Simulation summary

compound; symmetry; system; theory; remark; result; measured
Fr2AgBiBr2Cl4; I4/mmm, #139; -; r²SCAN; -; ΔEf -1.51 eV per atom; -
MgAg2Cu intermetallic; I4/mmm, #139; +1.2% biaxial strain in the (110) plane; r²SCAN; -; out-of-plane strain normal to (110) -1.094 %; -
tantalum tungsten carbide (TaW2C2); Immm, #71; -; GGA-PBEsol; -; cell volume per atom 11.9 Å³/atom; -
CuAgZnSiSe4; I-4, #82; -; r²SCAN; -; theoretical bandgap 0.72 eV; -
zinc lanthanum nitride (ZnLa2N2); I4/mmm, #139; on the lattice of MgLa2N2; r²SCAN; -; "density of states within about 0.2 eV of the Fermi energy 0.281 states/eV per atom; directionally averaged bare plasma frequency 3.383 eV; bare in-plane plasma frequency ωp,ab 2.592 eV; c-axis unscreened plasma energy 4.572 eV; orientationally averaged ρλ figure of merit 24.69 10⁻¹⁶ Ω m²; in-plane ρλ product 36.48 10⁻¹⁶ Ω m²"; -
silica; I-42d, #122; -; r²SCAN; -; "a 4.946 angstrom; lattice parameter c 7.313 angstrom; crystallographic density Dx 2.230 g cm⁻³; ⟨dNN⟩ 1.613 angstrom; mean bond length at the Si site for 4-fold coordination 1.613 angstrom"; "a = 5.07, c = 7.17 Å (β-cristobalite); SiO2 (amorphous, fused silica): density 2.21 g/cm³ (298 K)"
cesium silver calcium hydride (CsAgCaH4); I4mm, #107; -; GGA-PBEsol; -; "crystallographic density Dx 3.563 g cm⁻³; ⟨dNN⟩ 2.152 angstrom; a 3.991 angstrom; lattice parameter c 16.67 angstrom; Ag-site bond length averaged over the 9 nearest neighbours 3.174 angstrom"; -
ordered Mg0.25Cd0.25Zn0.5O; Cmmm, #65; -; N12; doubtful; harmonic mean of the directional hole effective masses 0.891 m0; -
Mn2Pt3 intermetallic; I4/mmm, #139; -; GGA-PBEsol; "not the ground state; without LO-TO splitting"; ω_max(Γ) 260 cm-1; -
hafnium oxide; Pca21, #29; +3.6% shear strain between [100] and [010]; GGA-PBEsol; -; "lowest zone-center optical phonon frequency (negative if imaginary) 116.5 cm-1; ε∞ (isotropic average) 5.133; zero-frequency electronic refractive index (directional average) 2.266"; unstrained HfO2 (phase not stated): electronic permittivity 4 (from refractive index squared), refractive index 2.08 (at 480 nm)
Na2RbPS4; I-42m, #121; -; PET-OMat-S (machine-learned potential); -; lowest zone-center optical phonon frequency (negative if imaginary) 57.27 cm-1; -
Cs2VI3F; Immm, #71; +1% uniaxial strain along [010]; PET-OMat-S (machine-learned potential); -; "strain energy 0.353 meV atom⁻¹; uniaxial stress (tension positive) 0.304 GPa"; -